Calculated properties

r2SCAN on r2SCAN+rVV10 geometries gives a C atom (bonded to 3 F and C; one of 2 alike) of gaseous hexafluoroethane (C2F6) (isolated molecule) a Bader atomic charge q(C) in the electronic ground state of 1.96 e and a Bader charge on core-ionised C, counting the hole's positive charge of 0.96 e.
G₀W₀@r2SCAN + r2SCAN relaxation energies gives In on Dy's site in Dy2O3 (space group Ia-3) (on the 8a site with 6 O neighbours at a mean 2.28 Å) (remark: the host's gap may be too narrow; not converged with the cell's size; not checked against measurements; 4f levels left out) an E(0/2−) - E_VBM of 4.96 eV.
optB88-vdW//rev-vdW-DF2 predicts that Al3Zr5 (space group I4/mcm, no. 140) (remark: only collinear orders in a small cell were searched) has a total magnetization per formula unit of 1.04 μ_B and a largest atomic magnetic moment of 0.21 μ_B.
HSE06 + transition-state theory with a kT/h prefactor gives an O vacancy near the interface of La-doped HfO2/SiO2 on Si(001) (4.8 Å into the amorphous HfO2 from interface 2, the first interface of SiO2 with HfO2, total charge +1, reaction: H in the O vacancy → the vacancy + H on a nearby anion) (remark: one path at one site in one model; the products have a lower arrangement; not checked against measurements) a log10(k_reverse [s⁻¹]) at 125 °C, incl. ZPE of 6.9 and a log10(k_reverse [s⁻¹]) at 400 °C, incl. ZPE of 9.6.